Computed values

[rev-vdW-DF2] adsorbate-free Cu(111) surface, ordered monolayer of the phosphonic acid C2H7O3P (R-PO(OH)2 → RPO3H* + ½ H2, R = ethyl), 5.21 molecules/nm², 2 per cell (remark: this kind of calculation missed its lab check; such changes were mostly too negative): work function change upon coating = -1.12 eV